Calculated properties

r2SCAN run on Mg2IrAg2 in I4/mmm finished: critical temperature for superconductivity with Coulomb parameter μ* = 0.10 = 0.00 K, critical temperature for superconductivity with Coulomb parameter μ* = 0.16 = 0.00 K
r2SCAN run on cubic Hf₄C₃N in Pm3̄m finished: critical temperature for superconductivity with Coulomb parameter μ* = 0.10 = 0.49 K, critical temperature for superconductivity with Coulomb parameter μ* = 0.16 = 0.00 K
r2SCAN run on hexagonal niobium disilicide finished: critical temperature for superconductivity with Coulomb parameter μ* = 0.10 = 0.67 K, critical temperature for superconductivity with Coulomb parameter μ* = 0.16 = 0.00 K